Computed values

Rb2S (P4_2/mnm, #136) by DD-r²SCANH → calculated energy gap 3.26 eV
AlHg2AgSe4 (I-42m, #121) by DFT-PBEsol → calculated energy gap 0.00 eV
InCaCl3 (Cmcm, #63) by GW (G0W0 from HSE06) → calculated energy gap 5.50 eV
AuLiH2 (R-3m, #166), +1.5% strain applied along the [0001] axis by SCAN → calculated energy gap 0.49 eV
Ga2AlPSb2 (I-4m2, #119) by DFT-HSE06 → calculated energy gap 1.14 eV
Sc3S2 (R-3m, #166), +2.25% shear deformation between [11-20] and [0001] by r²SCAN+rVV10 → calculated energy gap 0.00 eV
full-Heusler FeCo2Si, -1.2% strain applied along the [001] axis by OFR2 → calculated energy gap 0.00 eV
InN (F-43m, #216), -2.4% strain applied along the [111] axis by MS0 → calculated energy gap 0.00 eV; vs expt.: unstrained InN (zincblende, F-43m): band gap = 0.61 eV (direct)
Au2BaSb2 (P2_1/m, #11) by HSE03+SOC → calculated energy gap 0.00 eV
Sn2Mg2GeO8 (C2, #5) by sX-LDA → calculated energy gap 4.13 eV
Au4Sr4As3P (Imm2, #44), (001) plane strained biaxially by -1% by PBE0 → calculated energy gap 1.27 eV
ZnHgCd2Se3S (Pmm2, #25) by DD-r²SCANH → calculated energy gap 1.39 eV
YLiTe2 (P4/mmm, #123) by DFT-HSE06 → calculated energy gap 0.45 eV
Bi2Na2O2SSe (P4mm, #99) by DFT-HSE06 → calculated energy gap 1.61 eV
ZnSiN2 (R-3m, #166), -0.5% strain applied along the [11-20] axis by DFT-HSE06 → calculated energy gap 3.72 eV
KNaF2 (R-3m) by DD-r²SCANH → calculated energy gap 10.13 eV
Al2Te2ClBr (Cm) by r²SCAN+D3(BJ) → calculated energy gap 2.61 eV
Li2HgSnSeTe3 (Cm) by DFT (LDA) → calculated energy gap 0.40 eV
ZnCd5S4Te2 (P3m1, #156) by DFT-PBEsol → calculated energy gap 0.00 eV
YCo3B2 (P6/mmm), at 15 GPa by HSEsol → calculated energy gap 0.00 eV; vs expt.: YCo3B2 (P6/mmm) at ambient pressure: band gap = 0 eV (a metal, no gap)
Mo8NbTa (Cmmm, #65), (001) plane strained biaxially by +2% by DFT-HSE06 → calculated energy gap 0.00 eV
Pt2NaKRb2C4 (Cm, #8) by r²SCANh → calculated energy gap 1.46 eV
Cs2NaInBr6 (Fm-3m) by r²SCAN+D3(BJ)-ATM → calculated energy gap 2.48 eV
IrNaCs2Cl6 (Fm-3m, #225), +1.6% uniaxial deformation along [110], cell otherwise fixed by DFT-HSE06 → calculated energy gap 3.06 eV